First-principles data

compound, system, theory, remark, "trap energy ET − EV for the +2/+1 transition, with EV of 4H-SiC [eV]"
P_Si + H near the 4H-SiC/SiO₂ interface (polar faces), "depth 0.8 Å in the 4H-SiC, SiO₂ on Si-face (0001), interface 1", r2SCAN meta-GGA, one site in one model; the same calculation in HSE06 missed its lab check, 0.42